Computed values

| Formula | Symmetry | Case | Method | Remark | Result | measured |
|---|---|---|---|---|---|---|
| indium(II) selenide | - | point defect Si_In in a sheet, 1 in 18 | DFT-PBE | - | lattice constant a 4.079 angstrom; thickness excluding van der Waals radii 5.431 angstrom; average nearest-neighbor distance at the 4-coordinate dopant site 2.447 angstrom; areal strain based on area per atom 0.418 % | - |
| TaNbS4 | P-6m2 | neutral Nb-on-Ta antisite, 24-atom cell, from the pure elements | rVV10 | doubtful: the cells may differ in a second way, such as a distortion that only some of them made, so their differences needn't come from the stated change | energy of formation -0.1 eV | - |
| SnSeS | Imma | (110) surface, 13.3 Å film | DFT-PBEsol | - | mean nearest-neighbour distance 2.577 angstrom; film thickness (nucleus to nucleus) 11.39 angstrom; separation of the closest pair of atoms 2.476 angstrom | - |
| Pb3ZrTi2O9 (lead zirconium titanium oxide) | P4mm, No. 99 | point defect Li_Pb (site 3 of 3), 1 in 6 | DFT-PBE | - | ΔE_sub 0.1 eV | - |
| (110) zincblende cadmium monosulfide surface | - | 4.2 Å film | DFT-PBE | - | surface energy γ 0.3 J m-2 | - |
| intermetallic PtCuAl3 | P-3m1, No. 164 | point defect V_Cu^0, 30-atom cell, from the pure elements | DFT-PBE | - | energy of formation 0.7 eV | - |
| (001) B1 magnesium monoxide surface | - | 4.3 Å film | PBE+D3 | - | electron affinity (EA) 1.9 eV | MgO (Fm-3m): electron affinity = 1 eV |
| InGaSe2 (indium gallium selenide) | - | two-dimensional crystal | HSE03 | doubtful | electron affinity (EA) 3.5 eV | - |
| aluminium nitride | - | slab cut parallel to the (110) plane, about 11 Å thick | DFT-PBEsol | - | theoretical electronic band gap 2.6 eV | - |
| InGaAl2AsSb3 | Pm, No. 6 | - | DFT-PBEsol | - | incompressibility 53 GPa | - |
| (11-20) Ti2CO surface | R-3m, No. 166 | 9.0 Å film | PBE+U | - | DOS near E_F (about ±0.2 eV) 0.358 states/eV per atom | - |
| Nb2VN3 | Pmn21 | (100) surface, 5.8 Å film | RPBE | doubtful: it includes the strain energy of another functional's geometry | surface energy γ 2.5 J m-2 | - |
| (010) intermetallic TiMo2 surface | Fmmm, No. 69 | 11.4 Å film | DFT-PBEsol | - | work function 4.6 eV | - |
| Al4TeSe2S | P3m1, No. 156 | under +0.75% of biaxial strain in the (0001) plane (on the ordered crystal's own axes) | B3LYP | - | theoretical largest spacing between adjacent energy levels near the Fermi level 2.105 eV; theoretical highest occupied to lowest unoccupied eigenvalue gap 2.105 eV | - |
| Ru2GeSi | - | (100) film, about 10 Å thick, with Pb for the outermost Ge | DFT-PBE | - | work function 4.0 eV | - |
| (11-20) In2SbBi surface | R3m, No. 160 | 7.2 Å film | PW91 | doubtful: it includes the strain energy of another functional's geometry | surface energy γ 0.4 J m-2 | - |